Computed values

Tris(dimethylamino)silane adsorbed on a full inhibitor layer of butanethiol (bound by BuSH → C4H9* + S* + ½ H2; 2.7 per nm²) on clean tungsten (110) surface (1.48 nm² cell) was studied in transition-state theory on rev-vdW-DF2//r2SCAN+rVV10 (remark: not checked against measurements; with estimated vibrations), where its kB T² d ln k_des/dT for molecular desorption at 250 °C equals 0.69 eV, its log10(k_des/s⁻¹) for molecular desorption at 150 °C equals 10.1, its log10(k_des/s⁻¹) for molecular desorption at 250 °C equals 11.7 and its log10(k_des/s⁻¹) for molecular desorption at 350 °C equals 12.7.

Mo(C6H6)2 adsorbed on a full inhibitor layer of (dimethylamino)trimethylsilane (bound by SiMe3(NMe2) + H* → SiC3H9* + C2H7N; 2.7 per nm²), less one molecule per cell, on amorphous Al2O3 surface bearing 7.2 OH groups per nm² (1.11 nm² cell) was studied in transition-state theory on rev-vdW-DF2//r2SCAN+rVV10 (remark: not checked against measurements; a structure isn't fully relaxed; one patch of a glass that a learned potential made; the slab has a lower form; with estimated vibrations), where its kB T² d ln k_des/dT for molecular desorption at 250 °C equals 0.72 eV, its log10(k_des/s⁻¹) for molecular desorption at 150 °C equals 7.8, its log10(k_des/s⁻¹) for molecular desorption at 250 °C equals 9.5 and its log10(k_des/s⁻¹) for molecular desorption at 350 °C equals 10.6.

MoO2Cl2 adsorbed on a full inhibitor layer of butanal (bound by butanal → C4H7O* + ½ H2; 5.9 per nm²), less one molecule per cell, on clean molybdenum (110) surface (1.54 nm² cell) was studied in transition-state theory on rev-vdW-DF2//r2SCAN+rVV10 (remark: not checked against measurements; the adsorbed precursor is ionized, so this holds only at about one per cell; with estimated vibrations), where its kB T² d ln k_des/dT for molecular desorption at 400 °C equals 0.49 eV, its log10(k_des/s⁻¹) for molecular desorption at 250 °C equals 11.7 and its log10(k_des/s⁻¹) for molecular desorption at 400 °C equals 12.7.

Within transition-state theory on rev-vdW-DF2//r2SCAN+rVV10, (diethylamino)trimethylsilane adsorbed on clean copper (111) surface (0.88 nm² cell) (remark: this method missed its lab check on desorption) is found to have a kB T² d ln k_des/dT for molecular desorption at 250 °C of 0.62 eV, a log10(k_des/s⁻¹) for molecular desorption at 150 °C of 10.2, a log10(k_des/s⁻¹) for molecular desorption at 250 °C of 11.6 and a log10(k_des/s⁻¹) for molecular desorption at 350 °C of 12.6.

Aniline adsorbed on amorphous Ta2O5 with 4.7 OH per nm² (1.27 nm² cell) was studied in transition-state theory on ωB97M-V//r2SCAN+rVV10 (remark: not checked against measurements; one patch of a glass that a learned potential made; the slab has a lower form), where its kB T² d ln k_des/dT for molecular desorption at 250 °C equals 1.45 eV, its log10(k_des/s⁻¹) for molecular desorption at 150 °C equals 0.7, its log10(k_des/s⁻¹) for molecular desorption at 250 °C equals 4.0, its log10(k_des/s⁻¹) for molecular desorption at 350 °C equals 6.3 and its log10(k_des/s⁻¹) for molecular desorption at 450 °C equals 7.8.

Bis(cyclopentadienyl)cobalt adsorbed on a full inhibitor layer of acetic acid (bound by AcOH + OH* → C2H3O2* + H2O; 3.4 per nm²) on amorphous SiO2 surface bearing 4.1 OH groups per nm² (1.45 nm² cell) was studied in transition-state theory on r2SCAN+rVV10 (remark: not checked against measurements; one patch of a glass that a learned potential made; the slab has a lower form; with estimated vibrations), where its kB T² d ln k_des/dT for molecular desorption at 250 °C equals 0.50 eV, its log10 of the prefactor of molecular desorption in s⁻¹ at 250 °C equals 16.2, its log10(k_des/s⁻¹) for molecular desorption at 150 °C equals 10.2, its log10(k_des/s⁻¹) for molecular desorption at 250 °C equals 11.4 and its log10(k_des/s⁻¹) for molecular desorption at 350 °C equals 12.2.

Tetrakis(dimethylamido)hafnium adsorbed on NH-covered TiN(111) with one group on every site that the next nitrogen layer would occupy (0.93 nm² cell) was studied in transition-state theory on optB88-vdW//r2SCAN+rVV10 (remark: not checked against measurements), where its kB T² d ln k_des/dT for molecular desorption at 250 °C equals 1.01 eV, its log10(k_des/s⁻¹) for molecular desorption at 150 °C equals 7.7, its log10(k_des/s⁻¹) for molecular desorption at 250 °C equals 10.0, its log10(k_des/s⁻¹) for molecular desorption at 350 °C equals 11.5 and its log10(k_des/s⁻¹) for molecular desorption at 450 °C equals 12.6.

Pentanenitrile adsorbed on amorphous HfO2 surface bearing 6.7 OH groups per nm² (1.19 nm² cell) was studied in transition-state theory on optB88-vdW//r2SCAN+rVV10 (remark: not checked against measurements; one patch of a glass that a learned potential made), where its kB T² d ln k_des/dT for molecular desorption at 250 °C equals 1.08 eV, its log10(k_des/s⁻¹) for molecular desorption at 150 °C equals 4.8, its log10(k_des/s⁻¹) for molecular desorption at 250 °C equals 7.3, its log10(k_des/s⁻¹) for molecular desorption at 350 °C equals 9.0 and its log10(k_des/s⁻¹) for molecular desorption at 450 °C equals 10.2.

Bis(cyclopentadienyl)dihydridomolybdenum adsorbed on AlN(0001), with NH2 on three in four of the top Al atoms and NH3 on the rest (1.00 nm² cell) was studied in transition-state theory on r2SCAN+rVV10 (remark: not checked against measurements; the polar slab has an unscreened field), where its kB T² d ln k_des/dT for molecular desorption at 250 °C equals 0.59 eV, its log10 of the prefactor of molecular desorption in s⁻¹ at 250 °C equals 16.9, its log10(k_des/s⁻¹) for molecular desorption at 150 °C equals 9.9, its log10(k_des/s⁻¹) for molecular desorption at 250 °C equals 11.3, its log10(k_des/s⁻¹) for molecular desorption at 350 °C equals 12.1 and its log10(k_des/s⁻¹) for molecular desorption at 450 °C equals 12.8.

Bis(cyclopentadienyl)ruthenium adsorbed on a full inhibitor layer of butanal (bound by butanal → C4H7O* + ½ H2; 3.8 per nm²) on bare Ru(0001) (1.57 nm² cell) was studied in transition-state theory on optB88-vdW//r2SCAN+rVV10 (remark: not checked against measurements; with estimated vibrations), where its kB T² d ln k_des/dT for molecular desorption at 250 °C equals 0.71 eV, its log10(k_des/s⁻¹) for molecular desorption at 150 °C equals 7.8, its log10(k_des/s⁻¹) for molecular desorption at 250 °C equals 9.4 and its log10(k_des/s⁻¹) for molecular desorption at 350 °C equals 10.5.

Within transition-state theory on rev-vdW-DF2//r2SCAN+rVV10, tricarbonyl(trimethylenemethane)ruthenium adsorbed on a full inhibitor layer of bis(dimethylamino)dimethylsilane (bound by SiMe2(NMe2)2 → SiC6H17N2* + ½ H2; 1.2 per nm²), less one molecule per cell, on bare Pt(111) (1.67 nm² cell) (remark: not checked against measurements; with estimated vibrations) is found to have a kB T² d ln k_des/dT for molecular desorption at 250 °C of 3.35 eV, a log10(k_des/s⁻¹) for molecular desorption at 150 °C of -21.1, a log10(k_des/s⁻¹) for molecular desorption at 250 °C of -13.4 and a log10(k_des/s⁻¹) for molecular desorption at 350 °C of -8.3.

MoCl5 adsorbed on a full inhibitor layer of aniline (bound by aniline + OH* → C6H6N* + H2O; 2.7 per nm²) on amorphous TiO2 surface bearing 4.1 OH groups per nm² (1.46 nm² cell) was studied in transition-state theory on rev-vdW-DF2//r2SCAN+rVV10 (remark: not checked against measurements; its electronic state is in doubt; one patch of a glass that a learned potential made; with estimated vibrations), where its kB T² d ln k_des/dT for molecular desorption at 400 °C equals 1.08 eV, its log10(k_des/s⁻¹) for molecular desorption at 250 °C equals 8.2, its log10(k_des/s⁻¹) for molecular desorption at 400 °C equals 10.5 and its log10(k_des/s⁻¹) for molecular desorption at 550 °C equals 12.0.

Within transition-state theory on HSE06-D3(BJ)//r2SCAN+rVV10, tricarbonyl(trimethylenemethane)ruthenium adsorbed on a full inhibitor layer of acetic acid (bound by AcOH + NH2* → C2H3O2* + NH3; 4.3 per nm²) on amorphous Si3N4 with 4.3 NH2 and 4.3 NH per nm² (1.16 nm² cell) (remark: not checked against measurements; one patch of a glass that a learned potential made; the slab has a lower form; with estimated vibrations) is found to have a kB T² d ln k_des/dT for molecular desorption at 250 °C of 0.56 eV, a log10(k_des/s⁻¹) for molecular desorption at 150 °C of 10.9, a log10(k_des/s⁻¹) for molecular desorption at 250 °C of 12.2 and a log10(k_des/s⁻¹) for molecular desorption at 350 °C of 13.0.

Within transition-state theory on rev-vdW-DF2//r2SCAN+rVV10, bis(acetylacetonato)dicarbonylruthenium adsorbed on native copper oxide modeled as Cu2O(100) with 5.6 bridging OH nm⁻² (1.43 nm² cell) (remark: not checked against measurements) is found to have a kB T² d ln k_des/dT for molecular desorption at 250 °C of 0.76 eV, a log10(k_des/s⁻¹) for molecular desorption at 150 °C of 10.2, a log10(k_des/s⁻¹) for molecular desorption at 250 °C of 11.9 and a log10(k_des/s⁻¹) for molecular desorption at 350 °C of 13.1.

MoOCl4 adsorbed on clean iridium (111) surface (1.02 nm² cell) was studied in transition-state theory on rev-vdW-DF2//r2SCAN+rVV10 (remark: this method missed its lab check on desorption; a lower, reacted state exists; the adsorbed molecule has a nearly broken bond), where its kB T² d ln k_des/dT for molecular desorption at 250 °C equals 2.68 eV, its log10(k_des/s⁻¹) for molecular desorption at 150 °C equals -13.9, its log10(k_des/s⁻¹) for molecular desorption at 250 °C equals -7.8, its log10(k_des/s⁻¹) for molecular desorption at 350 °C equals -3.6 and its log10(k_des/s⁻¹) for molecular desorption at 450 °C equals -0.7.

(dimethylamino)trimethylsilane adsorbed on native-oxide model for ruthenium consisting of a disordered RuO2 layer on Ru(0001) with 3.8 OH per square nanometre (1.57 nm² cell) was studied in transition-state theory on r2SCAN+rVV10 (remark: not checked against measurements; includes a change of the surface's moments; includes a rearrangement of the surface; one patch of a glass that a learned potential made), where its kB T² d ln k_des/dT for molecular desorption at 250 °C equals 1.45 eV, its log10 of the prefactor of molecular desorption in s⁻¹ at 250 °C equals 19.8, its log10(k_des/s⁻¹) for molecular desorption at 150 °C equals 2.5, its log10(k_des/s⁻¹) for molecular desorption at 250 °C equals 5.8, its log10(k_des/s⁻¹) for molecular desorption at 350 °C equals 8.0 and its log10(k_des/s⁻¹) for molecular desorption at 450 °C equals 9.6.